Q: What does optB88-vdW give for orthorhombic Al8AgNi6Ir (Cmmm) (remark: doubtful: it includes the strain energy of another functional's geometry)?
A: The E_f is -0.60 eV/atom.

Task: estimate the r2SCAN result for VRu (Imma).
Answer: D(E) averaged from about 0.2 eV below to about 0.2 eV above EF 0.862 states/eV per atom and average vF 3.778 10⁵ m/s